Calculated properties

When the zirconium titanium nitride Zr2TiN2 in #12 is calculated with HSE06, the calculated band-gap energy is 0.00 eV.
We ran HSE06 on CdTeO4 in P2/c and found that its cell volume per atom is 12.8 Å³/atom.
When the Zr-Co-Ga compound ZrCoGa in #189 is calculated with r2SCAN+rVV10, the ρ is 7.94 g/cm^3, the energy above the convex hull of competing phases is 4 meV/atom, the E_coh is 5.21 eV atom⁻¹ and the total density of states (TDOS) at EF is 0.59 per eV per atom.
We ran r2SCAN+DMFT at 600 K on the barium ruthenium oxide Ba3Ru2O7 in #139 (double counting: following, kelvin: 600) and found that its percentage of magnetic-ion-derived states at the poorer edge of the DMFT gap Eg, reported as 0 if Eg is zero or set by a wide band is 0.00 %.